Y4HgTe3 (space group Cmmm)
functional: r²SCAN+rVV10
E_form: -1.3 eV atom⁻¹

NaSmNiO4 (space group I4mm)
functional: r2SCAN meta-GGA
cell volume per atom: 11 Å^3/atom

BaRa5 (space group Cmmm, #65), wavelength: 633, thickness: 10
functional: r2SCAN meta-GGA
lowest principal plasma energy: 2.57 eV
reflectance at 633 nm: 57 %
Q_LSP (−ε′/ε″) at 633 nm: 0.45
CIELAB L*: 84
colour coordinate a*: -7
b*: 4

Li5Pt2 (space group P4/mbm, #127), wavelength: 633, thickness: 10
functional: r²SCAN+rVV10
lowest principal plasma energy: 3.43 eV
ratio of the second-largest to the largest principal plasma energy: 0.42
reflectance at 633 nm: 43 %
Q_LSP (−ε′/ε″) at 633 nm: 0.50
CIELAB L*: 71
colour coordinate a*: 2

CdPd2Y (space group Fm-3m, #225)
functional: DFT (PBEsol)
E_form: -0.7 eV atom⁻¹

Ba2FInO3 (space group I4mm, #107), carriers: electrons, per-atom: 0.1
functional: r2SCAN meta-GGA
r2SCAN superconducting transition temperature at a doping of 0.1 electrons per atom: 10.8 K
superconducting critical temperature Tc at an electron doping of 0.1 per atom (anisotropic theory, r2SCAN): 11.3 K
electron-phonon coupling strength calculated with r2SCAN for 0.1 added electrons per atom: 1.06
ω_log (r2SCAN, electron doping of 0.1 e/atom): 12.4 meV

GaIr2Nb (space group I4/mmm, #139)
functional: r²SCAN, from the Fermi surface
mean plasma frequency: 3.40 eV

Mo3P4Zr (space group P-6m2, #187)
functional: r2SCAN meta-GGA
cell volume per atom: 15 Å^3/atom